First-principles data

crystal	space group	theory	G [GPa]	Young's modulus of elasticity [GPa]
SrMn$_{2}$As$_{2}$	I4/mmm, no. 139	r²SCAN	22	58